DFT results

Task: estimate the r2SCAN meta-GGA result for an O atom (bonded to 2 Ga and 1 Zn; 2.83 Å from the defect) at an O vacancy holding one H (charge +1; as H on metal; the missing O was bonded to 1 In and 3 Zn; nearest metals Zn at 1.9 Å, Zn at 1.9 Å, Zn at 2.3 Å, In at 2.4 Å and Ga at 3.6 Å) in amorphous InGaZnO₄ quenched at 270 K/ps (remark: such values missed their lab check; a learned potential made the glass; the sign means little, as η is near 1).
Answer: C_Q (e²qQ/h) of ¹⁷O 2.71 MHz and quadrupolar asymmetry 0.90